compound; system; method; remark; core-level O 1s binding energy (from the vacuum level of the adsorbate-free surface, calibrated to one measured line) [eV]; core-level O 1s binding-energy shift (relative to the substrate's own line) [eV]; initial-state part of the O 1s shift (relative to the substrate's own line) [eV]; final-state (screening) part of the O 1s shift (relative to the substrate's own line) [eV]
hydroxylated (-111) surface of monoclinic HfO2 with 2.3 terminal and 2.3 bridging OH groups per nm²; "O atom (in AlClHO; bonded to H and Al, and to Hf of the surface) of the adsorbed product of the step O-AlMeCl* + H2O → O-AlCl(OH)* + CH4 (earlier: AlMe2Cl monomer binds at O-H and loses Me as CH4), coverage = 0.76/nm2"; r2SCAN ΔSCF on r2SCAN+rVV10 geometries; "its lab check passed, but had no case like this; the product may have lower forms"; 537.61; 2.40; 0.85; 1.55